Computed values

With r2SCAN meta-GGA, we obtain for Co₂NiPt₃Cu₈ intermetallic (space group C2) (remark: doubtful: it includes the strain energy of another functional's geometry) a CoPt₂Cu₄–CoNi₂Cu₄ mixing energy (Immm endmembers as reference) of 3.436 meV atom⁻¹.